Task: estimate the hybrid DFT (HSE06) result for the carbon interstitial (C_i) in the vicinity of the SiO2–4H-SiC(11-20) interface (4H-SiC side of interface 2, 0.7 Å deep, C_1Si_3 in the +2 state, C_1Si_3 in the -2 state) (remark: one site in one model; includes a wider rearrangement of the stack; the defect moves or rebonds away from this site; its depth differs with its charge; this method missed its lab check).
Answer: defect level (+1/0) above EV of 4H-SiC 1.07 eV, ε(+1/0) relative to the conduction band minimum of 4H-SiC, measured downward 2.07 eV, +1/0 trap level above the valence band edge of amorphous SiO2 3.18 eV and Ec − E(+1/0), amorphous SiO2 4.29 eV